r2SCAN+rVV10 run on monoclinic Hf0.25Zr0.75O2, space group P21/c, doped with lanthanum (12.5% of cation sites) and containing 3.12% compensating oxygen vacancies, no applied stress, one SQS realization with cell contents Zr21Hf7La4O62 (remark: not checked against measurements) finished: mean high-frequency relative permittivity = 4.72
r2SCAN ΔSCF on r2SCAN+rVV10 geometries run on Mo(110), with half a layer of O in threefold hollows (2×1), C atom (in C13H17HfO; bonded to 3 H and C; 3.0 Å above the adsorbate-free surface's top heavy atom) of reacted Hf(MeCp)2Me(OMe) (split into C13H17HfO (on Mo and O) and CH3 (on Mo)), coverage 0.55 per nm² (remark: its lab check passed, but had no case like this; other products may be lower) finished: C 1s core-level binding energy relative to EF (calibrated against one experimental peak) = 285.13 eV
r2SCAN with semicore states run on amorphous In-Ga-Zn-O (In:Ga:Zn = 1:4:1), O atom (bonded to 1 In and 2 Ga at 1.85 to 2.10 Å), defect-free quenched configuration #5 (remark: such values missed their lab check; a learned potential made the glass) finished: ¹⁷O quadrupolar coupling constant C_Q = 5.85 MHz
LDA + Kubo-Greenwood on PBEsol geometries run on amorphous phase of Ti60Al15C25, quenched from the melt, no thermal motion (remark: the same calculation in r2SCAN missed its lab check on glasses; some light atoms bonded to each other; a learned potential made the glass) finished: ρ_res = 202 μΩ cm
r²SCAN run on amorphous In-Ga-Zn-O (In:Ga:Zn = 1:2:1), O atom (bonded to 2 Ga and 1 Zn; 3.19 Å from the defect) at an O vacancy (charge +2; the missing O was bonded to 2 Ga and 1 Zn; nearest metals Ga at 1.9 Å, Zn at 2.3 Å, Ga at 2.6 Å, Zn at 3.2 Å and Zn at 3.2 Å) (remark: such values missed their lab check; a learned potential made the glass) finished: ¹⁷O quadrupolar coupling constant C_Q = 5.72 MHz, electric-field-gradient (EFG) asymmetry η = 0.05
HSE06 ΔSCF run on amorphous InGaZnO4 capped with amorphous Al2O3, O atom (bonded to 3 Al at 1.77 to 2.00 Å; 2.2 Å from the defect's centre; 5.4 Å into the amorphous Al2O3 from the other interface) at an O vacancy (charge +2; 5.1 Å into the amorphous Al2O3 from the interface) in a stack (remark: atoms' shifts narrowly missed their lab check; one small model of the interface; includes a wider rearrangement of the stack) finished: change in the same atom's O 1s binding energy on introducing the defect = 1.07 eV
rev-vdW-DF2 + harmonic transition-state theory run on outward diffusion of carbon at the Si/Ti-terminated C54-TiSi2(131) surface, cell axes ordered a < b < c, 1.4 C/nm², subsurface (0–2.15 Å) → surface, most stable sites (remark: not checked against measurements; a host atom moved far off its site; a lower minimum on the inner side makes the barrier from there higher; the highest saddle may be that of a move along the surface; rough, as the saddle is mainly a motion of other atoms; the saddle leads to a state with a displaced host atom) finished: log₁₀ k (T = 200 °C, k in s⁻¹) = 8.7, log₁₀ k (T = 300 °C, k in s⁻¹) = 9.4, log₁₀ k (T = 400 °C, k in s⁻¹) = 9.9
r2SCAN with HSE06 band edges run on cubic cadmium sulphide (space group F-43m, #216), manganese dopant on a cadmium site (MnCd), using elemental reference phases for the atomic chemical potentials (remark: not checked against measurements) finished: formation energy with the Fermi level at midgap = -0.67 eV, energetically most favorable charge state, Fermi level halfway between VBM and CBM = 0.00 e
r2SCAN+rVV10 run on InN (10-10) surface, otherwise clean, reaction CH3* → CH2* + H* (decomposition of an adsorbed fragment; the group's H moves to a surface N atom that is three or more bonds from its site, and its C atom bonds to a surface In atom that is two bonds from its site) at two bonded surface atoms (In-CH3 and N-H), 1.61 nm² simulation cell finished: zero-point correction to ΔE_rxn = 0.00 eV
HSE run on interstitial H in amorphous In-Si-Zn oxide (In:Si:Zn = 3:1:2), mean over 3 sites with 2 In around the site (remark: a learned potential made the glass; not checked against measurements; in r2SCAN it would probably ionise first at some sites; a larger cell would probably lower r2SCAN's barrier at some sites) finished: lowest activation energy for one-step transfer of H from metal to oxygen forming OH, charge -1 = 0.96 eV
HSE run on wurtzite aluminum nitride, tungsten dopant on an aluminum site (WAl), charge -1, spin 2, about Cs symmetry, nucleus: N with 3 Al at 1.83 to 1.86 Å and 1 W at 2.16 Å, 2.16 Å from the atom with the most spin, mean of 2 alike (remark: sensitive to the k-mesh) finished: ¹⁴N Fermi contact hyperfine constant = 2.99 MHz, dipolar hyperfine coupling T of ¹⁴N (A∥ = A_iso + 2T) = -0.44 MHz, spin density integrated over the atom's Voronoi cell = 0.155 electrons, l = 0 projected spin population in the atom's PAW sphere = 0.004 electrons, p contribution to the site's PAW-sphere spin magnetisation = 0.051 electrons
HSE run on sapphire (aluminum oxide), carbon-magnesium pair (CAl–MgAl), lowest-energy configuration for each charge state (remark: the supercell may bias an open shell's anisotropy; not checked against measurements) finished: hydrostatic strain-induced shift in formation energy for charge state q = -1 at ΔV/V = -1.5%, with EF at the valence band maximum = 87 meV, hydrostatic strain-induced shift in formation energy for charge state q = -1 at ΔV/V = +1.5%, with EF at the valence band maximum = -96 meV, change in defect formation energy at -2% biaxial strain in the (001) plane for charge state -1, with the Fermi level at the VBM = -175 meV, change in defect formation energy at +2% biaxial strain in the (001) plane for charge state -1, with the Fermi level at the VBM = -125 meV, strain-induced shift in formation energy for the lowest-energy defect orientation, uniaxial stress along [100], -1% strain, q = -1, EF = E_VBM = -44 meV, strain-induced shift in formation energy for the lowest-energy defect orientation, uniaxial stress along [100], +1% strain, q = -1, EF = E_VBM = -28 meV